tetragonal Pb<sub>3</sub>Au [I-42m, #121] / isotropic Eliashberg theory in PBEsol, with spin-orbit coupling / T<sub>c</sub> (iso. Eliashberg, w/ SOC) 3.8 K
hexagonal Bi<sub>2</sub>OsSc<sub>6</sub> [P-62m, #189] / isotropic Eliashberg theory in PBEsol, with spin-orbit coupling / T<sub>c</sub> (iso. Eliashberg, w/ SOC) 2.2 K